CrB-type AlZr [Cmcm, #63], (001) surface plane | r²SCAN+rVV10 | vacuum work function 3.90 eV
tetragonal DySnZr [I4/mmm, #139], (001) surface plane | r2SCAN | vacuum work function 2.80 eV
rhombohedral TiW7 [R-3m, #166], (11-26) surface plane | r²SCAN+rVV10 | vacuum work function 4.13 eV
tetragonal BS4Sc5 [I4/m, #87], (001) surface plane | r2SCAN | vacuum work function 3.00 eV
tetragonal BMo [I41/amd, #141], (112) surface plane | r2SCAN | vacuum work function 4.76 eV
triclinic Hf3OZr [P-1, #2], (010) surface plane | r2SCAN | vacuum work function 3.65 eV
ScRhGe [P-62m], (20-21) surface | r2SCAN | vacuum work function 4.09 eV
tetragonal Ag3GeTe4 [I-42m, #121], (001) surface plane | r²SCAN+rVV10 | vacuum work function 5.39 eV
tetragonal As2Pd4Y [P42/mnm, #136], (110) surface plane | r2SCAN | vacuum work function 4.85 eV
cubic NaTl [Fd-3m, #227], (331) surface plane | r2SCAN | vacuum work function 2.94 eV
cubic Rh [Pm-3m, #221], (221) surface plane | r2SCAN | vacuum work function 4.49 eV; vs observed: Rh (Fm-3m): work function = 4.58 eV (carefully out-gassed surface, thermionic emission)
tetragonal NiZn4 [I4/m, #87], (121) surface plane, no spin | r2SCAN | vacuum work function 4.67 eV
Ni2Ru [Immm], (110) surface | r2SCAN | vacuum work function 5.06 eV
La4AgTe3 [P2/c], (121) surface | r²SCAN+rVV10 | vacuum work function 3.01 eV
orthorhombic BaPb [Cmcm, #63], (010) surface plane | r2SCAN | vacuum work function 1.92 eV
Ti2Si [I4/mcm], (312) surface | r2SCAN | vacuum work function 3.90 eV
monoclinic O8Sb3Sm8 [C2/m, #12], (201) surface plane | r2SCAN | vacuum work function 2.51 eV
tetragonal BaGaPtSn2 [I4mm, #107], (110) surface plane | r2SCAN | vacuum work function 3.31 eV
orthorhombic HfSb [Cmcm, #63], (010) surface plane | r²SCAN+rVV10 | vacuum work function 4.58 eV
hexagonal AlFe3Sc2 [P63/mmc, #194], (10-10) surface plane | r2SCAN | vacuum work function 3.61 eV
monoclinic C3Ho2Re2 [C2/m, #12], (31-1) surface plane | PBEsol | vacuum work function 3.64 eV
ScReAl [Imma], (011) surface | r2SCAN | vacuum work function 3.55 eV
C11b CuZr2, (110) surface plane | r2SCAN | vacuum work function 3.84 eV
V2SnC MAX phase [P63/mmc], (0001) surface | r2SCAN | vacuum work function 4.74 eV